crystal; case; theory; remark; result
amorphous SiO2 surface with an OH density of 4.1 nm⁻²; PH3 adsorbed, 1.45 nm² supercell, gas pressure 10 Pa; transition-state theory on HSE06-D3(BJ)//r²SCAN+rVV10; "not checked against measurements; one patch of a glass that a learned potential made; the slab has a lower form"; lg θ_eq for molecular adsorption at 250 °C, with no reactions considered -5.9
bare (0001) face of ruthenium; "(ethylcyclopentadienyl)(pyrrolyl)ruthenium adsorbed on a full inhibitor layer of aniline (bound by aniline → C6H6N* + ½ H2; 1.9 per nm²), 1.57 nm² supercell, gas pressure 10 Pa"; transition-state theory on rev-vdW-DF2//r²SCAN+rVV10; "not checked against measurements; the inhibitors move aside, over an unknown barrier; with estimated vibrations"; lg θ_eq for molecular adsorption at 250 °C, with no reactions considered 0.0
a-Si3N4 slab terminated by NH2 (4.3 nm⁻²) and NH (4.3 nm⁻²); "tetrakis(dimethylamido)hafnium adsorbed on a full inhibitor layer of butylamine (bound by BuNH2 → C4H11N*; 1.7 per nm²), less one molecule per cell,, 1.16 nm² supercell, gas pressure 10 Pa"; transition-state theory on rev-vdW-DF2//r²SCAN+rVV10; "not checked against measurements; one patch of a glass that a learned potential made; the slab has a lower form; with estimated vibrations"; lg θ_eq for molecular adsorption at 250 °C, with no reactions considered -8.6
bare W(110); "MoCl5 adsorbed on a full inhibitor layer of butanethiol (bound by BuSH → C4H9* + S* + ½ H2; 2.7 per nm²), less one molecule per cell,, 1.48 nm² cell, gas at 10 Pa"; transition-state theory on optB88-vdW//r²SCAN+rVV10; "not checked against measurements; with estimated vibrations"; lg θ_eq for molecular adsorption at 400 °C, with no reactions considered 0.0